Computed values

the Σ3 (11-1)/(-1-15)[1-10] asymmetric tilt grain boundary in fcc Cu (extension normal to the interface at 0 K, in-plane cell vectors frozen, 39-site bicrystal, minimum width 2.5 Å, interfaces 14 Å apart, 450 eV kinetic energy cutoff, strain relative to the solute-free bicrystal length, tensile stress positive) was studied in r2SCAN, where its tensile stress at 14.25% strain equals 17.3 GPa.